Calculated properties

crystal; space group; case; theory; remark; result
AsTeI; P3m1; gap: HSE06, wavelength: 589, thickness: 500; r2SCAN+rVV10 with independent particles and HSE06's gap; -; ε∞ (IPA) 15.95
La3Ir2C2Sb; Pmmm; -; r2SCAN+rVV10; -; formation enthalpy -0.7 eV atom⁻¹
terbium gold tin sulfide (Tb3AuSnS7); P6_3; -; HSE06; 4f levels left out; calculated Eg 2.5 eV
Mg2Ir5SiB2; P4/mbm; -; PBEsol; -; "average linear CTE at room temperature from full quasi-harmonic PBEsol calculations 8.0 ppm/K; proportion of the expansion from γ > 0 modes offset by γ < 0 modes at room temperature in PBEsol 0.0 %"